Simulation summary

At the DD-r²SCANH with spin-orbit coupling level, ZnAlAsS (space group R3m) shows an excess of the least direct gap over the band gap by DD-r2SCANH of 0.00 eV. According to HSE, MgZn3Te4 (space group I-42m) has a lattice thermal conductivity along a at 300 K by the Boltzmann equation in HSE06 of 12.80 W/(m K), a lattice thermal conductivity along b at 300 K by the Boltzmann equation in HSE06 of 12.80 W/(m K), a lattice thermal conductivity along c at 300 K by the Boltzmann equation in HSE06 of 12.25 W/(m K), a free path beyond which half of the heat is carried at 300 K by the Boltzmann equation in HSE06 of 386.3 nm, a mean lattice thermal conductivity with one isotope of each element at 300 K by the Boltzmann equation in HSE06 of 12.98 W/(m K) and a share of the heat-carrying phonons' scattering that is by four-phonon collisions at 300 K by the Boltzmann equation in HSE06 of 19.0 %. At the G0W0 from r²SCAN level, Ba2MgSn6 (space group P-3m1) shows a lifetime of electrons at 2 eV by G0W0 of 9.2 fs, an inelastic mean free path of electrons at 2 eV by G0W0 of 4.8 nm, an inelastic mean free path of electrons at 5 eV by G0W0 of 1.0 nm, a lifetime of holes at 2 eV by G0W0 of 7.3 fs and an inelastic mean free path of holes at 2 eV by G0W0 of 3.0 nm. According to Eliashberg theory (on r²SCAN's linear response, with PBEsol's spin-orbit correction), YMgTl (space group P6_3/mmc) has a Sommerfeld coefficient γ in r2SCAN, with any correction for spin-orbit coupling of 1.32 mJ/(mol K²), a superconducting temperature by anisotropic Eliashberg theory in r2SCAN, with any correction for spin-orbit coupling of 0.0 K, an electron-phonon coupling λ of 0.13, a superconducting temperature by isotropic Eliashberg theory of 0.0 K, a product of λ and the phonons' mean square energy in r2SCAN, with any correction for spin-orbit coupling of 32 meV² and a logarithmic mean energy of the phonons that couple in r2SCAN, with any correction for spin-orbit coupling of 11.7 meV. At the HSE level, InAlTe2 (space group I4/mcm) shows a net magnetic moment of 0.00 μB/atom. According to r²SCAN, a (301)-oriented surface of Mn3O5(OH) (space group Cm) (remark: may be polar) has a surface energy of 0.83 J/m2. According to Boltzmann equation in the hybrid HSE06, with Ga's mass set to 27, GaAlO3 (space group Pna2_1) (temperature: 300, mass of: Ga, mass: 27.0) has a mean lattice thermal conductivity at 300 K by the Boltzmann equation in HSE06, with one element's mass changed of 5.82 W/(m K), a lattice thermal conductivity in its best direction at 300 K by the Boltzmann equation in HSE06, with one element's mass changed of 6.78 W/(m K), a lattice thermal conductivity in its worst direction at 300 K by the Boltzmann equation in HSE06, with one element's mass changed of 5.34 W/(m K), a ratio of the best direction's lattice thermal conductivity to the worst's at 300 K by the Boltzmann equation in HSE06, with one element's mass changed of 1.27, a mean lattice thermal conductivity with one isotope of each element at 300 K by the Boltzmann equation in HSE06, with one element's mass changed of 5.87 W/(m K) and a mean width of the phonons, as a share of their frequency, at 300 K by the Boltzmann equation in HSE06, with one element's mass changed of 1.75 %. According to Boltzmann equation in r²SCAN+rVV10, AgIn3Sb2Te2 (space group P-4m2) has a share of the lattice thermal conductivity that is tunnelling between modes at 300 K by the Boltzmann equation in r2SCAN of 3.08 % and a mean width of the phonons, as a share of their frequency, at 300 K by the Boltzmann equation in r2SCAN of 2.69 %. At the HSE level, Ag2PdO2 (space group Immm) shows a calculated least direct gap of 2.24 eV. According to r²SCAN, AuCu3-type YIn3 (space group Pm-3m) has a resistivity at 300 K of a square wire 8 nm wide in r2SCAN, with any correction for spin-orbit coupling of 28.4 μΩ cm, a Drude lifetime of the electrons at 300 K of 8.5 fs, a phonon-limited resistivity at 77 K by Ziman's formula in r2SCAN, with any correction for spin-orbit coupling of 2.66 μΩ cm, a plasma energy in r2SCAN of 6.56 eV, a rise of the phonon-limited resistivity with temperature at 300 K in r2SCAN, with any correction for spin-orbit coupling of 0.347 % per K and a ratio of the highest to the lowest resistivity by direction in r2SCAN, with any correction for spin-orbit coupling of 1.00. According to r²SCANh, Mg4TiN4 (space group P-1) has a calculated band gap of 2.87 eV. At the HSE level, BaRh2Si9 (space group C2/c) shows a formation energy of -0.46 eV/atom. At the r²SCAN+U level, BaZnV2O7 (space group P21/c) shows a net magnetic moment of 0.00 μB/atom. At the HSE06, on the structure from r²SCAN+U, of the electrons alone, at long wavelengths level, Mg4VO5 (space group I4/m) shows a birefringence of 0.031 and a refractive index of 1.829. According to Boltzmann equation in r²SCAN+rVV10, Pr3GaTe2 (space group Fddd) (remark: without scattering by electrons; metallic, and in good metals electrons carry most of the heat; the lattice part leaves out scattering by electrons, so may be too high) has a ratio of the best direction's lattice thermal conductivity to the worst's at 300 K by the Boltzmann equation in r2SCAN of 1.23, a lattice thermal conductivity in its worst direction at 300 K by the Boltzmann equation in r2SCAN of 9.64 W/(m K) and a mean lattice thermal conductivity in r2SCAN with dispersion forces at 300 K of 10.9 W/(m K). At the r²SCAN+rVV10 level, a (301)-oriented surface of Sb2Te2S (space group Pnma) (remark: perhaps lowered by a distortion) shows a surface energy of 0.33 J/m2. At the r²SCAN level, Ni3Zn (space group Pm-3m) shows a formation energy of -0.10 eV/atom. At the Boltzmann equation in the hybrid HSE06 level, LiCaBi (space group Pnma) shows a share of the lattice thermal conductivity that is tunnelling between modes at 300 K by the Boltzmann equation in HSE06 of 3.00 %, a ratio of the best direction's lattice thermal conductivity to the worst's at 300 K by the Boltzmann equation in HSE06 of 1.41, a lattice thermal conductivity in its worst direction at 300 K by the Boltzmann equation in HSE06 of 2.41 W/(m K), a mean width of the phonons, as a share of their frequency, at 300 K by the Boltzmann equation in HSE06 of 1.70 % and a mean lattice thermal conductivity in HSE06 at 300 K of 3.03 W/(m K). According to strained cells' stresses (r²SCAN), BaCu2Te2 (space group Pnma) has a longitudinal modulus, as AMSET was given it of 82 GPa. At the r²SCAN level, La2CuSi (space group Amm2) shows a formation energy of -0.50 eV/atom. At the MPB, on r²SCAN with the gap of HSE06 level, Ti3Sn7O20 (space group Cmmm) shows a least pitch of two waveguides at 633 nm of 930 nm. According to r²SCAN+U, Sr2FePdO6 (space group P21/c) has a calculated band gap of 0.00 eV. According to Boltzmann equation in r²SCAN, barium metatantalate (space group P-31m) has a share of the lattice thermal conductivity that is tunnelling between modes at 300 K by the Boltzmann equation in r2SCAN of 8.34 %, a ratio of the best direction's lattice thermal conductivity to the worst's at 300 K by the Boltzmann equation in r2SCAN of 2.08, a lattice thermal conductivity in its worst direction at 300 K by the Boltzmann equation in r2SCAN of 1.81 W/(m K), a mean width of the phonons, as a share of their frequency, at 300 K by the Boltzmann equation in r2SCAN of 2.92 % and a mean lattice thermal conductivity in r2SCAN at 300 K of 3.12 W/(m K). At the r²SCAN level, the (100) surface of CaSc2S4 (space group Pnma) shows a surface energy of 0.59 J/m2. According to r²SCAN, Sc3NiSi3 (space group C2/m) has a width of the hyperbolic range of photon energy of 0.00 eV, a chroma C* of 2, a lightness L* of 73, a redness a* of -1, a yellowness b* of 1 and a least plasma energy over polarisations of 2.15 eV. According to r²SCAN, a (0001)-oriented surface of Bi2Si3O9 (space group P6_3/m) has a surface energy of 0.47 J/m2. According to PBE0, Ba2Sc2O5 (space group Ima2) has a static dielectric constant of 18.1. At the Boltzmann equation in r²SCAN+U level, LaMoO3 (space group Pnma) (temperature: 300) shows a mean width of the phonons, as a share of their frequency, in r2SCAN+U at 300 K of 2.2 % and a share of the lattice thermal conductivity that is tunnelling between modes at 300 K by the Boltzmann equation in r2SCAN+U of 7.14 %. According to Boltzmann equation in r²SCAN+rVV10, with Te's mass set to 74.9, CuGa3As2Te2 (space group P-4m2) (temperature: 300, grain: 20, mass of: Te, mass: 74.9) has a mean lattice thermal conductivity in grains of 20 nm at 300 K by the Boltzmann equation in r2SCAN, with one element's mass changed of 3.34 W/(m K). At the phonons alone in PBEsol, at 300 K, with spin-orbit coupling level, Hf3TiIn2C2 (space group P3m1) shows a phonon-limited resistivity at 300 K, with spin-orbit coupling of 12.57 μΩ cm and a mean free path of electrons at 300 K, with spin-orbit coupling of 16.5 nm. At the r²SCAN level, Mg4Zr3 (space group I4/mmm) (remark: the magnetic order is undecided) shows a net magnetic moment of 0.08 μB/atom. According to r²SCAN+U, CaGaTi(PO4)3 (space group R3c) has a shear modulus of 63 GPa and a Young's modulus of 165 GPa.